Calculated properties

Crystal, Space group, Case, Method, Remark, Result, experiment
BaCuInZn, "R3m, rhombohedral", -, hybrid DFT (HSE06), -, formation enthalpy -0.25 eV per atom, -
BaHfN₂, "I4̄2d, tetragonal", -, r²SCAN+D3(BJ), doubtful, effective mass of electrons 0.84 m₀, -
NbPdTa, "P4/nmm, tetragonal", -, hybrid DFT (HSE06), -, V/N 16.8 A^3/atom, -
Hg₂MgSnTe₄, "I4̄, tetragonal", -, hybrid DFT (HSE06), -, V/N 37.6 A^3/atom, -
Ga3Al3Te2SeS3, P31m, -, HSE06+D3(BJ), -, reciprocal of the direction-averaged inverse hole effective mass 0.474 m₀; Voigt–Reuss–Hill shear modulus 20.94 GPa; aggregate Young's modulus Y (VRH) 52.59 GPa; frequency of the highest optical mode at Γ in the computed cell 427.0 cm-1; energy relative to the composition-weighted average of GaAlTeS and GaAlSeS in their P3m1 forms -1.235 meV per atom; Poisson's ratio (Voigt–Reuss–Hill average) 0.256, -
Nb₅Ti, "C2/m, monoclinic", -, hybrid DFT (HSE06), -, minimum optical phonon frequency ω_min at the Γ point (imaginary modes negative) 108.8 cm-1, -
Hg₃Se₂Te, "Pmm2, orthorhombic", -, DFT-PBEsol, -, bulk elastic modulus 48 GPa, -
BrCs₂I₅MnSr, "I4mm, tetragonal", -, hybrid DFT (HSE06), -, formation enthalpy -1.65 eV per atom, -
ZrIr2Zn, P4/mmm, -, BLYP, -, density of states N(E) averaged over approximately E_F ± 0.2 eV 0.252 states/eV per atom; avg. Fermi velocity v_F 5.588 10⁵ m/s, -
Ag₂PtZn, "P6̄m2, hexagonal", on the lattice of PtAuAg2, DFT (r2SCAN), doubtful, avg. Fermi velocity v_F 8.830 10⁵ m/s, -
C54 Si₂Ti, "Fddd, orthorhombic", -, MACE-MPA-0 (machine-learned potential), without LO-TO splitting, highest-frequency Γ mode without LO–TO splitting 375 cm-1, -
CoGaPdTi, "F4̄3m, cubic", -, HSE12s, doubtful: the cell is unstable against strain in DFT, bulk elastic modulus 160 GPa, -
SeOF2, Pca21, at 2 GPa, r²SCAN0, -, calculated VBM–CBM gap 6.29 eV, -
AsBaO₃, "Fm3̄m, cubic", -, MACE-MPA-0 (machine-learned potential), without LO-TO splitting, highest-frequency Γ mode without LO–TO splitting 517 cm-1, -
TiMoSi4, F222, -, HSE12s, -, V/N 13.5 A^3/atom, -
MgS₄Zn₃, "P3m1, trigonal", -, DFT-PBEsol, -, formation enthalpy -0.95 eV per atom, -
ω-Ti, -, -, SG4, without LO-TO splitting, highest-frequency Γ mode without LO–TO splitting 225 cm-1, -
Ga7AlN5As3, P3m1, -, hybrid DFT (HSE06), -, V/N 15.0 A^3/atom, -
ReS₃TeW, "P3m1, trigonal", -, optB88-vdW, -, V/N 19.9 A^3/atom, -
AuCl₂Cs₄H, "P2/m, monoclinic", +1.5% uniaxial strain along [010], DFT (r2SCAN), -, "total energy per atom referenced to zero strain 0.297 meV per atom; σ (uniaxial, tension positive) 0.150 GPa", -
hcp Hf, -, -0.5% biaxial strain in the (10-10) plane, DFT (r2SCAN), -, minimum optical phonon frequency ω_min at the Γ point (imaginary modes negative) 87.69 cm-1; electron-phonon coupling strength λ 0.386; electronic MFP λ_e (T = 300 K) 5.516 nm, "unstrained Hf (P63/mmc): electron–phonon coupling constant = 0.34 (empirical, from tunnelling, Tc and specific heat)"
CuGaW₂, "Pmmm, orthorhombic", -, DFT (r2SCAN), -, minimum optical phonon frequency ω_min at the Γ point (imaginary modes negative) -51.44 cm-1, -
FeMn4, I4/m, at 4 GPa, DFT (r2SCAN), -, density of states N(E) averaged over approximately E_F ± 0.4 eV 0.849 states/eV per atom; highest spin moment of any atom 2.249 Bohr magnetons, -
BeSe₂Zn, "R3m, rhombohedral", +2% uniaxial strain along [0001], hybrid DFT (HSE06), -, calculated VBM–CBM gap 3.23 eV, -
SrLi2SiTe4, I222, -, DFT-PBEsol, -, bulk elastic modulus 29 GPa, -
CdP₂Sb₂Zn, "P1, triclinic", -, SG4, -, energy relative to the composition-weighted average of CdSbP and ZnSbP in their C2 forms 5.212 meV per atom, -
C₄HfMoNb₂, "P2/m, monoclinic", -, PET-OMat-S (machine-learned potential), -, formation enthalpy -0.50 eV per atom, -
Ag₂Cl₆RbY, "R3̄, rhombohedral", -, DFT-PBEsol, -, bulk elastic modulus 15 GPa, -
Cr₄HfNb, "F4̄3m, cubic", -, MACE-MPA-0 (machine-learned potential), without LO-TO splitting, highest-frequency Γ mode without LO–TO splitting 299 cm-1, -
AlGaS₂Se, "Cm, monoclinic", -0.5% biaxial strain in the (100) plane, hybrid DFT (HSE06), without LO-TO splitting, highest-frequency Γ mode without LO–TO splitting 502 cm-1, -
Br₃PSr₃, "Pm3̄m, cubic", -, DFT-PBEsol, -, reciprocal of the direction-averaged inverse hole effective mass 0.370 m₀; Voigt–Reuss–Hill shear modulus 21.17 GPa; aggregate Young's modulus Y (VRH) 52.71 GPa; elastic modulus C11 84.94 GPa; elastic modulus C12 9.15 GPa, -
HfMgPdZr, "P4mm, tetragonal", -, DFT (r2SCAN), -, formation enthalpy -0.41 eV per atom, -